DFT results

[DFT-r2SCAN] inverse spinel zinc orthostannate (P4₁22), substitutional barium impurity at the tin site (Ba_Sn): Bader charge of the Ba atom in charge state +3 = 1.59 e, Bader charge of the Ba atom in charge state +1 = 1.55 e, Bader charge of the Ba atom in charge state -1 = 1.53 e, Bader charge of the Ba atom in charge state -2 = 1.47 e